Calculated properties

| Formula | Space group | Case | Theory | Remark | Result |
|---|---|---|---|---|---|
| tetragonal BaTiO<sub>3</sub> | P4mm, #99 | - | rigid-ion Morse (force field) | doubtful | min. optical phonon freq. at Γ (imag. as negative) 191.6 cm-1 |
| beta-InSe | P63/mmc | - | r²SCAN+D3(BJ) | - | min. optical phonon freq. at Γ (imag. as negative) 17.57 cm-1 |
| β-cristobalite SiO<sub>2</sub> | I-42d, #122 | - | MACE-MPA-0+D3(BJ) (machine-learned potential) | - | min. optical phonon freq. at Γ (imag. as negative) 146.0 cm-1 |
| Ge3 Si1 | P-6m2, #187 | - | DFT (PBEsol) | - | min. optical phonon freq. at Γ (imag. as negative) 50.11 cm-1 |
| C2 Hf1 V1 W1 | R3m, #160 | - | PET-OMat-S (machine-learned potential) | - | min. optical phonon freq. at Γ (imag. as negative) 94.18 cm-1 |
| tausonite (SrTiO<sub>3</sub>) | - | uniaxial strain ∥ [111]: +1% | DFT (PBEsol) | doubtful | min. optical phonon freq. at Γ (imag. as negative) -104.0 cm-1 |
| SnCdTe2 | R-3m | - | DFT (PBE) | - | min. optical phonon freq. at Γ (imag. as negative) 39.89 cm-1 |
| Al3 As1 P2 | I-4m2, #119 | - | PET-OMat-S (machine-learned potential) | - | min. optical phonon freq. at Γ (imag. as negative) 103.1 cm-1 |
| Hf2Ag | I4/mmm | - | MACE-MPA-0 (machine-learned potential) | - | min. optical phonon freq. at Γ (imag. as negative) 104.6 cm-1 |
| 1T-NbSe<sub>2</sub> | P-3m1, #164 | - | PBE+D3(BJ) | - | min. optical phonon freq. at Γ (imag. as negative) 150.7 cm-1 |
| Cs1 Li1 O4 W1 | F-43m, #216 | - | DFT (PBE) | - | min. optical phonon freq. at Γ (imag. as negative) -66.14 cm-1 |
| Al5 As2 P3 | R3m, #160 | uniaxial strain ∥ [0001]: +1% | DFT (PBE) | - | min. optical phonon freq. at Γ (imag. as negative) 60.64 cm-1 |
| Ge2 Si3 Sn1 | P3m1, #156 | ε<sub>biax</sub> = +3.6% in the (0001) plane | PET-OMat-S (machine-learned potential) | - | min. optical phonon freq. at Γ (imag. as negative) 53.84 cm-1 |
| Ge2 N8 Si3 Sn1 | Pm, #6 | at p = 5 GPa | DFT (r2SCAN) | - | min. optical phonon freq. at Γ (imag. as negative) 83.73 cm-1; direction-averaged optical dielectric constant 4.556; mean long-wavelength refractive index 2.135 |
| CsInMoS4 | F-43m | - | PET-OMat-S (machine-learned potential) | - | min. optical phonon freq. at Γ (imag. as negative) -71.71 cm-1 |
| In2 O3 | R3m, #160 | - | DFT (r2SCAN) | - | min. optical phonon freq. at Γ (imag. as negative) 93.84 cm-1 |